Calculated properties

Calculations on La2GeAt2 (R-3m) with r2SCAN with spin–orbit coupling yield an energy separation of the spin-split valence bands of 0.00 meV, an α (VB spin splitting) of 0.00 eV Å, a spin splitting of the conduction band of 0.00 meV and a spin-splitting strength α in the conduction band of 0.00 eV Å.